| formula | system | functional | remark | ω_max(Γ) [1/cm] |
|---|---|---|---|---|
| Heusler TaNi2Al | +1% equibiaxial strain in (001) | GGA-PBEsol | without LO-TO splitting | 311 |